Calculated properties

1. Cr4GaAlB4 (Cmmm): DFT-PBEsol E_form -0.4 eV atom⁻¹
2. In3SbSeTe5 (Cm): r2SCAN+D3(BJ) (remark: doubtful: it includes the strain energy of another functional's geometry) E_form -0.3 eV atom⁻¹
3. CrMoO6 (P2_1/m): revTPSS (remark: doubtful: it includes the strain energy of another functional's geometry) E_form -1.5 eV atom⁻¹
4. Ti3NbN4 (P4/mmm): DFT-PBE E_form -1.5 eV atom⁻¹
5. Al2SeS (P-6m2): DFT (LDA) E_form -0.8 eV atom⁻¹
6. LaScO3 (P3m1): DFT (LDA) E_form -3.7 eV atom⁻¹
7. TaNb3C3 (R3m): DFT-r2SCAN E_form -0.7 eV atom⁻¹
8. NdAu2Ge2 (I4/mmm): MACE-MPA-0 (machine-learned potential) E_form -0.5 eV atom⁻¹